Computed values

crystal & case & functional & remark & core-level C 1s binding energy (from the vacuum level of the adsorbate-free surface, calibrated to one measured line) [eV] \\
\hline
bare monoclinic HfO2(001) & C atom (bonded to 3 H and Si; one of 3 alike) of intact adsorbed SiHMe3, coverage 0.95 per nm² & r2SCAN ΔSCF on r2SCAN+rVV10 geometries & its lab check passed, but had no case like this; the surface is metastable, as it has a lower form; at best metastable, as a reacted form is lower & 289.92 \\
hydroxylated α-Al2O3(0001) slab carrying 15.3 bridging OH groups per square nanometer of surface & C atom (in a molecule with no bond to the surface; bonded to 3 C and Ru; one of 2 alike) of intact adsorbed tricarbonyl(2,3-dimethylbutadiene)ruthenium, θ = 0.73 nm⁻² & HSE06 ΔSCF on r2SCAN+rVV10 geometries & its lab check passed, but had no case like this & 289.76 \\